Calculated properties

According to r2SCAN, ErPdP (1 0 0) (Pnma) (outermost layer Er, subsurface Pd) has an outward relaxation of surface Er atoms relative to the slab center of -0.20 Å.

At the r2SCAN level, Mg₃Cu₂Zn₂P₄ (10-11) (P-3m1) (outermost layer Mg, subsurface Cu, P and P) shows an outward relaxation of surface Mg atoms relative to the slab center of -0.76 Å.

According to r2SCAN, a (1 0 0)-oriented surface of BiInO₃ (bismuth indate) (Pna2₁) (outermost layer O, subsurface O and Bi) has an outward relaxation of surface O atoms relative to the slab center of -0.19 Å.

At the r2SCAN level, the (001) surface of MnGaAl (P42/mmc) (ending in half a plane of Mn over GaAl) shows an outward relaxation of surface Mn atoms relative to the slab center of 0.01 Å.